Computed values

r2SCAN gives Sc2GaTe in Cmcm a phonon MFP at 50% of cumulative κ_L at 300 K from the Boltzmann transport equation with r2SCAN of 28.5 nm and a fractional four-phonon contribution to the inverse lifetime of heat-carrying phonons at 300 K from Boltzmann transport theory at the r2SCAN level of 10.4 %.